Calculated properties

Q: What does HSE06 (partly with r2SCAN force constants) + T-matrix and Boltzmann transport give for an Ir(C) center in diamond (carbon) (charge -1, no free-carrier scattering) (remark: the same calculation in r2SCAN missed its lab check on dopants that give free carriers; rough, as it's largely extrapolated to long waves; from a small supercell, whose images affect the defect strongly; the force constants are rough)?
A: The 300 K lattice thermal conductivity at a defect density of 1E21 cm-3 is 77.0 W/m-K.

Q: What does r2SCAN + T-matrix and Boltzmann transport give for a Sc(C) center in 4H-silicon carbide (4H polytype, hexagonal (h) C site, charge +3, 2 unpaired electrons, Sc relaxed off the site, like an interstitial beside a vacancy, no free-carrier scattering, 1e20 defects/cm³) (remark: this method missed its lab check on dopants that give free carriers; the defect's scattering is probably a little low; leaves out scattering by the defect's spin or reorientation)?
A: The in-plane (⊥ c) lattice thermal conductivity at 300 K is 146 W/m-K and the lattice contribution to the thermal conductivity in the c direction at 300 K is 132 W/m-K.

Task: estimate the r2SCAN + T-matrix and Boltzmann transport result for a Li(Ga) center in GaN (gallium nitride) (neutral, 2 unpaired electrons, 1e20 defects/cm³, averaged over directions) (remark: this method missed its lab check; leaves out scattering by the defect's spin or reorientation; the change in the bonds probably reaches beyond the atoms calculated; sensitive to a small gap between the defect's levels).
Answer: LTC at 300 K with the defect modelled solely by its mass difference ΔM 163 W/m-K and κ_lat at 300 K with the defect modeled as a pure force-constant perturbation 79.9 W/m-K